DFT results

At the r2SCAN+rVV10 level, the Cu(001)/P4mm-PbZr0.5Ti0.5O3(001)/Cu(001) junction in short circuit (16 cation planes thick, ending in (Zr,Ti)O2 below and PbO above, ordered alloy, fcc Cu strained to fit the film, single domain) (remark: not checked against measurements; an interface reacted; such voltages were far off in lab checks, mostly with the wrong sign) shows a built-in potential difference at zero D field (electron SBH, top minus bottom) of 0.06 V.

At the LAK on r2SCAN geometries level, InGaZnO4 (space group R3m) with 6.25% Y substitution on the Zn sublattice (7.7×10²⁰ cm⁻³) (Ga and Zn ordered into separate layers, periodic impurities in the neutral charge state, lattice vectors from r2SCAN before doping, SOC off) (remark: the same calculation in HSE06 missed its lab check) shows a calculated bandgap shift of the undoped host with the same number of added electrons and a uniform compensating background of 0.010 eV, an upward shift of the absorption onset energy (pristine host, same electron density, uniform neutralising background) of 0.990 eV, an optical mass m_opt with the donors replaced by host atoms and jellium at the same free-electron count of 0.393 m_e and an intraband plasma frequency of the pure host at equal electron doping with a homogeneous neutralizing background of 1.64 eV.

According to r2SCAN+rVV10, WS2 (P63/mmc, #194) (2H, uniaxial tensile stress along [10-10]) has a gap between the layers (at 0% tensile strain) of 3.117 Å, a gap between the layers (at 1% tensile strain) of 3.117 Å, a gap between the layers (at 2.5% tensile strain) of 3.116 Å, a gap between the layers (at 5% tensile strain) of 3.110 Å, a gap between the layers (at 7.5% tensile strain) of 3.102 Å and a gap between the layers (at 10% tensile strain) of 3.095 Å.

At the transition-state theory with Eckart tunneling on ωB97M-V//ωB97X-D3(BJ) level, the gas-phase oxidative addition Rh(hfac)(CO)2 + SiH2Cl2 → Rh(SiH2Cl)(hfac)Cl(CO)2 (hfac: hexafluoroacetylacetonate) (remark: this method missed its lab check on rates; may be far slower at low pressure) shows a log10(k∞/cm³ molecule⁻¹ s⁻¹) at 100 °C of -28.5, a log10(k∞/cm³ molecule⁻¹ s⁻¹) at 200 °C of -25.7, a log10(k∞/cm³ molecule⁻¹ s⁻¹) at 300 °C of -23.9 and a log10(k∞/cm³ molecule⁻¹ s⁻¹) at 400 °C of -22.6.

At the r2SCAN with a full core hole level, an O atom (neighbours Ga at 1.81 Å (which has 4 O), Zn at 1.90 Å (4 O), Zn at 2.00 Å (3 O); 3.02 Å from the defect) at an O vacancy (charge 0; the missing O was bonded to 2 In, 1 Ga and 1 Zn; nearest metals Zn at 1.4 Å, In at 1.8 Å, In at 2.3 Å, Ga at 2.7 Å and Ga at 3.8 Å) in amorphous 2:3:1 indium-gallium-zinc oxide (broadening = 1 eV, energy calibrated to expt. ZnO peak) (remark: not checked against measurements; a learned potential made the glass) shows a cross section at the 1st of 3 maxima in the O K-edge NEXAFS spectrum of 1.27 Mb, an O K-edge XAS intensity at the top of peak 2 of 3 (as a cross section) of 0.46 Mb and an O K-edge XAS peak height (absolute cross section, 3rd of 3 peaks) of 0.46 Mb.

At the TASK level, interstitial O near the interface of amorphous Al2O3 on amorphous InGa3Zn2O8 (0.2 Å into the amorphous InGa3Zn2O8 from interface 1, bonded to 1 O at charge +2, bonded to 2 Ga + 2 Zn at charge -2) (remark: one site in one model; includes a wider rearrangement of the stack; the defect moves or rebonds away from this site; the same calculation in HSE06 missed its lab check) shows a +1/0 trap level above the valence band edge of amorphous InGa3Zn2O8 of 1.04 eV.

According to HSE06 on r2SCAN+rVV10 geometries, Lu-substituted polar orthorhombic HfO2 with Lu on 6.25% of cation sites and 1.56% of the O sites vacant to compensate it (-2% biaxially strained (111) film, disorder represented by a single Hf30Lu2O63 SQS, concerted polarization flip along the tetragonal pathway) (remark: not checked against measurements) has an energy barrier for polarization reversal of 42.3 meV per formula unit.

According to r2SCAN ΔSCF on r2SCAN+rVV10 geometries, a C atom (bonded to 2 H, O and C; one of 3 alike) of intact adsorbed (3-aminopropyl)triethoxysilane on amorphous Al2O3 with 7.2 OH per nm² (coverage 0.45 per nm²) (remark: not checked against measurements; one small patch, and a learned potential made the glass; the surface is metastable, as it has a lower form) has a core-level C 1s binding-energy shift (relative to C bonded to 2 H, O and C in gaseous APTES) of -0.09 eV, an initial-state part of the C 1s shift (relative to C bonded to 2 H, O and C in gaseous APTES) of 0.57 eV and a final-state (screening) part of the C 1s shift (relative to C bonded to 2 H, O and C in gaseous APTES) of -0.66 eV.

According to HISS, a Si vacancy with added 4 H near the interface of SiO2 on the polar faces of 4H-SiC (distance from interface 1 0.7 Å, within 4H-SiC, (0001) Si-face in contact with SiO2) (remark: one site in one model; a metastable level in HSE06; the defect moves or rebonds away from this site; includes a wider rearrangement of the stack; its depth differs with its charge; the same calculation in HSE06 missed its lab check) has a +4/+3 CTL referenced to the 4H-SiC VBM of 0.13 eV.

At the transition-state theory on PBEsol with r2SCAN+rVV10's prefactor level, a single Co adatom at a B step (with a triangular microfacet) of Ir(111) (remark: the same calculation in r2SCAN+rVV10 missed its lab check on barriers) shows a hopping rate per path for step descent at 25 °C of 2.1e+06 s⁻¹, a hopping rate per path for step descent at 100 °C of 3.4e+07 s⁻¹, a hopping rate per path for step descent at 250 °C of 8.3e+08 s⁻¹ and a hopping rate per path for step descent at 400 °C of 4.9e+09 s⁻¹.

According to PBE0-D3(BJ)//ωB97X-D3(BJ), the gas-phase ion-pair formation e⁻ + NiCl2(tmeda) → NiCl(tmeda)⁺ + Cl⁻ + e⁻ (tmeda: tetramethylethylenediamine) (remark: not checked against measurements) has a minimum energy thermochemically required for the reaction at 0 K of 6.11 eV.

At the RPBE level, Al diffusion within the Σ5 symmetric tilt grain boundary with (310) boundary plane and [001] tilt axis in fcc Rh (remark: the same calculation in r2SCAN missed its lab check) shows an energy penalty for substitutional occupancy by Al relative to its most stable state there of 0.00 eV, an energy of the Al_Rh–V_Rh pair relative to the most stable Al state there of 1.20 eV and an energy penalty for Al as an interstitial or interstitialcy relative to its most stable state there of 0.53 eV.

According to HSE06 ΔSCF on r2SCAN+rVV10 geometries, a surface Br atom (bonded to Al of the adsorbate; 2.8 Å above the adsorbate-free surface's top heavy atom) beside reacted AlMe2Cl (split into CH3AlBrCl (with Br from the slab, with no bond to the surface) and CH3 (on Si)) on bromine-passivated Si(100)-2×1 surface with a single Br on every dimer atom (adsorbed at a surface density of 0.85 × 10¹⁴ per cm²) (remark: its lab check passed, but had no case like this; other products may be lower) has a Br 3d5/2 core ionization energy (relative to the vacuum level of the surface with no adsorbate, calibrated using one experimental peak) of 74.25 eV.

At the rev-vdW-DF2 level, an antiparallel bilayer of H-WTe2 on HfS2 in AbC CbC stacking (sites labeled bottom to top, uppercase for anions and lowercase for cations, strained to the same lattice parameter) (remark: not checked against measurements; rough, as the gap is nearly or fully closed) shows a ΔV (top vacuum − bottom vacuum) of 461.6 mV.

At the TASK on r2SCAN geometries level, AlP (F-43m) with C on 3.12% of the P sites (7.6×10²⁰ cm⁻³) (periodic array of neutral dopants, at the undoped r2SCAN lattice, no spin-orbit coupling) (remark: not checked against measurements) shows a hole–dopant scattering potential (rms matrix element × cell volume) for states 0.57 Å⁻¹ apart and 0.15 eV from the band edge of 35 eV Å³.

At the r2SCAN+rVV10 on r2SCAN geometries level, Mo interstitial in a-TeO2 (charge state +5, EF at midgap, averaged over the lowest-energy site of each cell) (remark: not checked against measurements; a learned potential made the glass) shows a dissolution energy relative to bulk Mo of -0.89 eV and an incorporation energy relative to an isolated Mo atom of -6.88 eV.

According to DFT-r2SCAN, Mn on Ga's site next to interstitial Be in wurtzite GaN (P63mc) (charge +2, Cs symmetry, local vibrational mode: the 6th highest of 7, in a phonon gap) has a mode kinetic energy fraction on N at 1.68 Å from the defect Be atom (higher value of 2 such neighbors) of 0.30, a kinetic energy distribution (KED) fraction for the more weakly contributing of 2 N atoms located 1.68 Å from the defect Be of 0.26, a KE(defect Be)/KE(mode) of 0.15, a kinetic energy fraction of the mode localized on the larger contributor of the 2 Ga neighbors at 2.27 Å from the defect Be of 0.05, a fraction of the mode's kinetic energy on a Ga atom 2.27 Å from the defect's Be atom (smaller fraction of 2 such atoms) of 0.04 and a squared amplitude of the normalised mass-weighted eigenvector on one N atom at a distance of 1.64 Å from the defect Be of 0.02.

At the r2SCAN+rVV10//rev-vdW-DF2 level, the Cl-transfer step SiClN(C(CH3)(NCH(CH3)2))(CH(CH3)2)* → SiN(C(CH3)(NCH(CH3)2))(CH(CH3)2)* + Cl* on the Ni/Si-terminated NiSi(010) surface (axes b < a < c) (remark: not checked against measurements; the surface itself rearranges) shows a ΔE of reaction with adsorbates at infinite separation of -0.52 eV.

At the r2SCAN+rVV10//rev-vdW-DF2 level, Al(C2H5)F adsorbed on Al-terminated D023-ZrAl3(110) (remark: the same calculation in rev-vdW-DF2 missed its lab check) shows a reaction energy to form it from solid aluminum and gaseous CH4, HF and H2 of -1.16 eV.

According to DFT-r2SCAN, Ru (Fm-3m, #225) (uniaxial tension along [111] superimposed on a constant hydrostatic pressure of 4 GPa, other stress components relaxed, stress and strain relative to the hydrostatic state) (remark: past the first instability in r2SCAN) has a lateral strain normal to both the tensile axis and [1-10] at 5% elongation of -0.8 %, a lateral strain normal to both the tensile axis and [1-10] at 7.5% elongation of -1.1 %, a lateral strain normal to both the tensile axis and [1-10] at 10% elongation of -1.5 %, a lateral strain normal to both the tensile axis and [1-10] at 12.5% elongation of -1.8 %, a lateral strain normal to both the tensile axis and [1-10] at 15% elongation of -2.1 % and a lateral strain normal to both the tensile axis and [1-10] at 17.5% elongation of -2.4 %.

At the PBEsol ΔSCF on r2SCAN+rVV10 geometries level, an O atom (bonded to C and Si, and to Si of the surface; O-C 1.45 Å, O-Si 1.99 Å, O-surface Si 1.65 Å) of intact adsorbed Si(OEt)4 on bare (0001) β-Si3N4 (adsorbed at a surface density of 0.67 × 10¹⁴ per cm²) (remark: not checked against measurements; the surface is metastable, as it has a lower form; partly dissociated, with a bond stretched by over 18%) shows an O 1s core-level shift relative to O bonded to C and Si in gas-phase TEOS of 1.01 eV.

At the DFT-r2SCAN level, a Ga atom (bonded to 4 O; to 5 O without the defect; 3.85 Å from the defect) at an O vacancy (charge +2; the missing O was bonded to 2 Ga and 2 Zn; nearest metals Ga at 2.0 Å, Zn at 2.4 Å, Ga at 2.8 Å, Zn at 2.9 Å and Zn at 3.3 Å) in amorphous 1:4:1 indium-gallium-zinc oxide (remark: not checked against measurements; a learned potential made the glass; without the cell's charged background, about 0.2 eV higher per unit of positive charge; with the core hole its sign may differ) shows a Ga 1s binding energy shift in the initial-state approximation, relative to the Ga mean in the pristine film of 0.12 eV and a defect-induced initial-state shift in the Ga 1s binding energy of the same atom of 0.18 eV.

According to DFT-HSE06, a Sn dopant on an Al site in rhombohedral AlLaO3 (R-3c, #167) (spin magnetic moments of 1 and 0 μB in charge states 0 and -1, respectively) (remark: one charge is never the lowest (negative U)) has a total mass-weighted distortion ΔQ (0/-1) of 3.27 amu^½ Å and a maximum ionic displacement between the 0 and -1 charge states of 0.34 Å.

According to DFT (LDA), (Li, Si) co-doped layered hexagonal GaN with 4.17% Li and 8.33% Si on the cation sites, layers held flat (zero stress, one Ga42Si4Li2N48 special quasirandom structure (SQS)) (remark: not checked against measurements) has an a of 3.265 Å and a unit-cell parameter c of 4.606 Å.